compound  space group  method  heat of formation [eV atom⁻¹]  lab value
BaCa2MoO6  R-3, no. 148  r2SCAN  -2.83  -
ScAuGe  P6_3mc, no. 186  r2SCAN  -0.79  -
PoSeS  P2_1/m, no. 11  r2SCAN+rVV10  -0.10  -
Ca4RuAg  C2/c, no. 15  r2SCAN  -0.04  -
Y3Ni8Ir  R-3m, no. 166  r2SCAN  -0.42  -
C16H12CdN10O6  P-1, no. 2  r2SCAN+rVV10  -0.01  -
Y4CuZn3  P4/mmm, no. 123  r2SCAN  -0.34  -
Ti4Nb3Al  P4/mmm  r2SCAN  -0.09  -
Li3Cu2Br6  R-3m, no. 166  r2SCAN+rVV10  -1.09  -
BiF3  Cmcm, no. 63  r2SCAN+rVV10  -2.62  BiF3 (phase not stated): formation enthalpy = -216 kcal/mol (298 K)
Sr2BiCrO6  C2/m  r2SCAN+U  -2.33  -
RbPuGeSe4  P-1, no. 2  r2SCAN+rVV10  -1.22  -
Ti11Co4Al9  Cmmm, no. 65  r2SCAN  -0.46  -
Pd12Pt3Al  P4/mmm, no. 123  r2SCAN  -0.17  -
La2MgPtO6  R-3, no. 148  r2SCAN  -2.74  -
ZrPd2Ag  Pmmn, no. 59  r2SCAN  -0.56  -